First-principles data

We ran MS-PBEl on V(Ca)⁰ (site 1 of 2) in tetragonal ordered Ca4As2.5P0.5 (space group I-4) (28-atom supercell, elemental reference states) (remark: doubtful: it includes the strain energy of another functional's geometry) and found that its E_f is 2.38 eV.
When a (0001)-oriented surface of trigonal Li2NiO2 (space group P-3m1) (14.8 Å thick) is calculated with LAK, the maximum site-projected spin moment is 1.655 Bohr magnetons.
We ran EAM (force field) on the (11-20) surface of Ag3Cu2Al3 (space group R3m) (5.7 Å film) and found that its E_surf is 1.18 J/m^2.
We ran DFT (PBEsol) on a (11-20)-oriented surface of hexagonal ZrNiGe (space group P63mc) (8.1 Å thick) and found that its E_vac − EF is 4.21 eV.
We ran DFT (PBEsol) on Ti7Co6 (space group R-3m) and found that its lowest ω_opt(Γ) (< 0 if imaginary) is 91.16 cm⁻¹.
When monoclinic ordered Mg0.5Hg0.25Zn0.25Te (space group Pm) is calculated with HSE06 hybrid DFT, the theoretical widest band gap in the vicinity of the Fermi level is 1.474 eV and the theoretical occupied-unoccupied gap is 1.474 eV.
When a (100)-oriented surface of orthorhombic Ag2GeS3 (space group Imm2) (7.6 Å thick) is calculated with r2SCAN meta-GGA, the E_vac − E_VBM is 5.84 eV.
When a (110)-oriented surface of tetragonal V5MoFe4 (space group P4/mmm) (8.2 Å thick) is calculated with r2SCAN meta-GGA (remark: doubtful), the mean NN distance is 2.503 Å, the extent of the slab's atomic coordinates along the surface normal is 6.583 Å and the shortest interatomic distance d_min is 2.464 Å.
We ran N12 on Ag(Ni) in tetragonal FePt2Ni (space group P4/mmm) (1 out of 8) and found that its D(E) averaged from about 0.4 eV below to about 0.4 eV above EF is 1.040 states/eV per atom, its spin polarization around the Fermi energy is -53.55 %, its M_tot per cell is 35.18 Bohr magnetons and its maximum site-projected spin moment is 2.982 Bohr magnetons.
We ran r2SCAN+SOC on V(Cu)⁰ (site 9 of 10) in triclinic AgCu19 (space group P-1) (40 atoms/cell) and found that its D(E) averaged from about 0.4 eV below to about 0.4 eV above EF is 0.287 states/eV per atom.
We ran r2SCAN meta-GGA on a neutral He interstitial in NaO (space group P63/mmc) (32-atom cell) and found that its theoretical widest band gap in the vicinity of the Fermi level is 2.435 eV and its theoretical occupied-unoccupied gap is 2.435 eV.
We ran r2SCAN meta-GGA on a slab cut parallel to the (001) plane of NiBiSe (thickness t ≈ 9 Å) and found that its D(E) averaged from about 0.2 eV below to about 0.2 eV above EF is 0.490 states/eV per atom.
When a neutral antimony antisite on the lutetium site in LuBa2SbO6 (space group Fm-3m) (40-atom cell) is calculated with HISS, the theoretical widest band gap in the vicinity of the Fermi level is 3.761 eV and the theoretical occupied-unoccupied gap is 3.761 eV.
When V(F)⁰ in rhombohedral BaO2F (space group R3m) (32 atoms/cell) is calculated with HSEsol (remark: doubtful: the cells may be in different spin or electronic states, so their differences needn't come from the stated change), the D(E) averaged from about 0.4 eV below to about 0.4 eV above EF is 0.402 states/eV per atom.
When Zr(Sc) (6-fold site) in rhombohedral Sc7Cl12 (space group R-3) (1 out of 14) is calculated with optPBE-vdW (remark: doubtful: it includes the strain energy of another functional's geometry), the energy of substitution is 1.37 eV.
When the (010) surface of Ca2SiO4 (space group C2/c) (11.0 Å film) is calculated with r2SCAN meta-GGA, the electron affinity χ is 2.43 eV.
When a (010)-oriented surface of orthorhombic Ta3W2Mo (space group Cmmm) (20.3 Å thick) is calculated with r2SCAN meta-GGA, the E_vac − EF is 4.76 eV.
We ran HISS on Na3FeSiCO7 (space group P21/m) (remark: not the ground state) and found that its mean atomic volume is 11.5 Å³/atom.
We ran PBEsol+U on B(N) in tetragonal CaNiCN (space group P4/nmm) (1 out of 8) and found that its D(E) averaged from about 0.4 eV below to about 0.4 eV above EF is 0.323 states/eV per atom.
We ran r2SCAN meta-GGA on Li substituting for Si in YSi2 (space group P6/mmm) (6.25% Li) and found that its cell parameter a is 4.078 Å, its unit cell dimension c is 3.977 Å and its relative change in mean atomic volume is -0.172 %.
When trigonal Nb2WSe2Te4 (space group P3m1) is calculated with TASK, the D(E) averaged from about 0.4 eV below to about 0.4 eV above EF is 0.535 states/eV per atom.
We ran rVV10 on Pb8Sn4S9BrSe2 (space group P1) (middle pair) (remark: doubtful: a label or description may not fit the structure that was computed) and found that its pair interaction energy E_int (negative values indicate attraction) is 0.545 eV.
When tetragonal Rh8Co (space group I4/mmm) is calculated with MACE-MPA-0 (machine-learned potential) (remark: not the ground state; without LO-TO splitting), the highest Γ-point phonon frequency is 209 cm⁻¹.
We ran PET-OMAD-S (machine-learned potential) on a (001)-oriented surface of tetragonal HfVGe (space group P4/nmm) (7.2 Å thick) and found that its E_surf is 1.94 J/m^2.